MnRhCl₆ in C2, isolated sheet, 1L nanosheet / DFT-r2SCAN / maximum atom-resolved spin moment 3.845 Bohr magnetons
La₂Pt₄AuSn₃ in P4̄m2, neutral H at an interstitial site, simulation box of 30 atoms / DFT-PBEsol / electronic density of states near the Fermi level (within about 0.4 eV) 0.571 states/eV per atom
TaMo₂C in P6₃/mmc, (112̄0)-oriented surface, film thickness 7.5 Å / DFT-HSE06 / calculated band-gap energy 0.00 eV
TiCu₃Ag₅ in Imm2 / PET-OMat-S (machine-learned potential) / vt (polycrystal) 1.646 km s⁻¹ / Debye temperature derived from elastic moduli 221.0 K
Mg4Ag3Sn in R-3m, neutral Sn vacancy, 32-atom cell, from the pure elements / TM (remark: doubtful: it includes the strain energy of another functional's geometry) / formation enthalpy 1.02 eV
YbRh₂Si₂ in I4/mmm, Fe at the Rh position, 1 of 10 replaced / MACE-MPA-0 (machine-learned potential) / substitution energy 1.23 eV
Zr2Ti4CrN7 in I4/mmm / DFT-PBEsol (remark: not the ground state) / bulk elastic modulus 268 GPa
MnPd₁₄Ag in P4/mmm, neutral Pd monovacancy (site 3 of 5), simulation box of 32 atoms / DFT-r2SCAN / mean outward NN displacement Δr around the defect -0.039 angstrom / maximum host-atom displacement Δr_max 0.049 angstrom
MnNb₂S₆, neutral Nb monovacancy in a sheet, simulation box of 27 atoms / MS0 (remark: not the ground state) / work function Φ 5.69 eV
Y₄HfC₃N₂ in Cm / PET-OMat-S (machine-learned potential) / atomic volume 14.9 Å^3/atom
Ti₆In₂N in Fm3̄m, (111)-oriented surface, film thickness 4.8 Å / DFT-HSE06 / work function Φ 4.62 eV
UNCl in P4/nmm / DFT-r2SCAN (remark: doubtful) / electronic density of states near the Fermi level (within about 0.4 eV) 0.666 states/eV per atom / spin polarization ratio near the Fermi energy 99.87 %